Simulation summary

With r2SCAN+rVV10, we obtain for Bi(IO3)(SO4) [P2_1/c] (window: 700 1400) a strongest Raman line between 700 and 1400 cm⁻¹ of 780 cm⁻¹, a scattering efficiency of the strongest Raman line between 700 and 1400 cm⁻¹ of 597.3 10⁻⁹ per cm and steradian, a scattering efficiency of all the Raman lines between 700 and 1400 cm⁻¹, longitudinal ones aside of 1176.7 10⁻⁹ per cm and steradian, a share of the strongest Raman line between 700 and 1400 cm⁻¹ in the spectrum's area of 26 % and a highest vibration at Γ, without the longitudinal shift of 1161 cm⁻¹. With r2SCAN, we obtain for PbV2O7 [Pa-3] (window: 700 1400) a strongest Raman line between 700 and 1400 cm⁻¹ of 772 cm⁻¹, a scattering efficiency of the strongest Raman line between 700 and 1400 cm⁻¹ of 415.3 10⁻⁹ per cm and steradian, a scattering efficiency of all the Raman lines between 700 and 1400 cm⁻¹, longitudinal ones aside of 496.7 10⁻⁹ per cm and steradian, a share of the strongest Raman line between 700 and 1400 cm⁻¹ in the spectrum's area of 25 % and a highest vibration at Γ, without the longitudinal shift of 1013 cm⁻¹.